First-principles data

According to r²SCAN+rVV10, substitutional Br on the Te site (Br_Te) (site 6 of 7) in VMo3SeTe7 (No. 156) (1 of 21 replaced) has a lattice constant a of 3.532 angstrom, a cell length c of 27.90 angstrom, a mean dopant-site bond length (CN = 3) of 2.581 angstrom and a change in cell volume per atom of 0.189 %.